crystal, case, theory, remark, result
the reaction N2H4* → 2 NH2* on Ru(0001) precovered with 1.9 (Cp) per nm², 1.59 nm² cell, r2SCAN+rVV10//rev-vdW-DF2, the same calculation in rev-vdW-DF2 missed its lab check on clean surfaces' barriers, "forward barrier Ea,fwd, referenced to the adsorbed reactant 0.42 eV; reverse barrier referenced to the products adsorbed separately 2.43 eV"
decomposition of adsorbed CCCC to adsorbed CCC and adsorbed atomic carbon on the Mo(110) surface, -, RPBE//rev-vdW-DF2, -, "forward barrier Ea,fwd, referenced to the adsorbed reactant 1.40 eV"